According to r2SCAN with spin-orbit coupling, Ca3PbS (space group Pm-3m) has an inversion energy by r2SCAN (negative if inverted) of -0.13 eV.